| formula | space group | system | theory | remark | result |
|---|---|---|---|---|---|
| CsKNa$_2$Au$_4$ | Pmmm, no. 47 | 3:3 superlattice | PBEsol | - | mean density of states in a window of roughly ±0.4 eV centred on E$_F$ 0.150 states/eV per atom |
| NiAuMg$_2$ | P4/mmm, no. 123 | - | LDA | - | mean density of states in a window of roughly ±0.4 eV centred on E$_F$ 0.463 states/eV per atom |
| Mg$_2$ZnCuO$_4$ | P-6m2, no. 187 | 1:1 superlattice | PW91 | - | mean density of states in a window of roughly ±0.4 eV centred on E$_F$ 0.209 states/eV per atom; spin polarization near E$_F$ -51.41 %; highest spin moment of any atom 0.571 Bohr magnetons |
| PdNiSi2 | Pmn21 | - | LDA | - | mean density of states in a window of roughly ±0.4 eV centred on E$_F$ 0.294 states/eV per atom |
| VSiC$_2$ | P6$_3$mc, no. 186 | - | revPBE | - | mean density of states in a window of roughly ±0.4 eV centred on E$_F$ 0.538 states/eV per atom |
| Bi2FeRuO6 | R3 | 1 + 1 superlattice | PBEsol | - | mean density of states in a window of roughly ±0.4 eV centred on E$_F$ 0.694 states/eV per atom; spin polarization near E$_F$ -3.70 %; highest spin moment of any atom 3.598 Bohr magnetons |
| HfZrTa$_2$Se$_8$ | P2/m, no. 10 | - | rev-vdW-DF2 | - | mean density of states in a window of roughly ±0.4 eV centred on E$_F$ 0.404 states/eV per atom |
| Co$_2$GeSi | P2$_1$/m, no. 11 | - | LDA | - | mean density of states in a window of roughly ±0.4 eV centred on E$_F$ 0.658 states/eV per atom; spin polarization near E$_F$ -3.30 %; highest spin moment of any atom 0.084 Bohr magnetons |
| LiLaCdSbAs | Pmmm, no. 47 | 1:1 superlattice | BLYP | - | mean density of states in a window of roughly ±0.4 eV centred on E$_F$ 0.384 states/eV per atom |
| CrMoN2 | P3m1 | 2 + 2 superlattice | vdW-DF | - | mean density of states in a window of roughly ±0.4 eV centred on E$_F$ 0.538 states/eV per atom |
| HfZrCo$_4$ | F-43m, no. 216 | 1:1 superlattice | r2SCAN | - | mean density of states in a window of roughly ±0.4 eV centred on E$_F$ 1.218 states/eV per atom |
| WRe3 | P-6m2 | - | LDA | - | mean density of states in a window of roughly ±0.4 eV centred on E$_F$ 0.973 states/eV per atom |
| Ta$_2$Nb$_2$C$_2$TeS | Pmm2, no. 25 | 3:3 superlattice | PBEsol | doubtful: the average over energy may be far from the value at the Fermi level itself, and can even change the other way | mean density of states in a window of roughly ±0.4 eV centred on E$_F$ 0.283 states/eV per atom |
| TaRuRhCo | Pmmm, no. 47 | - | rSCAN | - | mean density of states in a window of roughly ±0.4 eV centred on E$_F$ 0.803 states/eV per atom |
| YAlSi | Cmcm, no. 63 | - | PBE | - | mean density of states in a window of roughly ±0.4 eV centred on E$_F$ 0.304 states/eV per atom |
| Cd$_2$ZnN$_2$ | I4/mmm, no. 139 | - | PBE | - | mean density of states in a window of roughly ±0.4 eV centred on E$_F$ 0.090 states/eV per atom |
| PtPdTe$_4$ | P2/m, no. 10 | - | r2SCAN | - | mean density of states in a window of roughly ±0.4 eV centred on E$_F$ 0.408 states/eV per atom |
| Pd$_2$CoNiGe$_2$Si$_2$ | Pm, no. 6 | 1:1 superlattice | PBE | - | mean density of states in a window of roughly ±0.4 eV centred on E$_F$ 0.312 states/eV per atom |
| NbPbSi$_2$C$_2$Sn$_2$ | Pm, no. 6 | 2:2 superlattice | PBEsol | - | mean density of states in a window of roughly ±0.4 eV centred on E$_F$ 0.340 states/eV per atom |
| AlInB$_2$Sb$_4$ | P-4m2, no. 115 | 1:1 superlattice | RPBE | - | mean density of states in a window of roughly ±0.4 eV centred on E$_F$ 0.116 states/eV per atom |
| PdCo$_4$ | C2/m, no. 12 | - | r2SCAN | - | mean density of states in a window of roughly ±0.4 eV centred on E$_F$ 0.841 states/eV per atom; spin polarization near E$_F$ -70.27 %; highest spin moment of any atom 2.013 Bohr magnetons |
| Ti$_4$Al$_2$CN | P-3m1, no. 164 | 1:1 superlattice | PBEsol | - | mean density of states in a window of roughly ±0.4 eV centred on E$_F$ 0.435 states/eV per atom |
| SnPbCSi | Pmm2, no. 25 | 1:1 superlattice | r2SCAN | - | mean density of states in a window of roughly ±0.4 eV centred on E$_F$ 0.194 states/eV per atom |
| AgCu$_3$Ni$_2$AlSn | Pmm2, no. 25 | 1:1 superlattice | r2SCAN | - | mean density of states in a window of roughly ±0.4 eV centred on E$_F$ 0.446 states/eV per atom |
| Ni2SeS | P-3m1 | 2 + 2 superlattice | PBE | - | mean density of states in a window of roughly ±0.4 eV centred on E$_F$ 0.758 states/eV per atom |
| V$_2$CAs | P6$_3$/mmc, no. 194 | - | MS2 | - | mean density of states in a window of roughly ±0.4 eV centred on E$_F$ 0.532 states/eV per atom |
| FeZnSb2 | P-3m1 | - | r2SCAN | - | mean density of states in a window of roughly ±0.4 eV centred on E$_F$ 0.576 states/eV per atom; spin polarization near E$_F$ -60.18 %; highest spin moment of any atom 1.714 Bohr magnetons |
| TaWMo | Fmm2 | - | LDA | - | mean density of states in a window of roughly ±0.4 eV centred on E$_F$ 0.497 states/eV per atom |
| TlGaSeTe | R3m, no. 160 | - | TPSS | - | mean density of states in a window of roughly ±0.4 eV centred on E$_F$ 0.139 states/eV per atom |
| Pb2Si2CGe3 | Pmm2 | - | PBEsol | - | mean density of states in a window of roughly ±0.4 eV centred on E$_F$ 0.301 states/eV per atom |
| Ti$_2$Ga | P6$_3$/mmc, no. 194 | - | r2SCAN | - | mean density of states in a window of roughly ±0.4 eV centred on E$_F$ 0.951 states/eV per atom |
| elemental antimony (Sb) | P6/mmm, no. 191 | - | TPSS | - | mean density of states in a window of roughly ±0.4 eV centred on E$_F$ 0.562 states/eV per atom |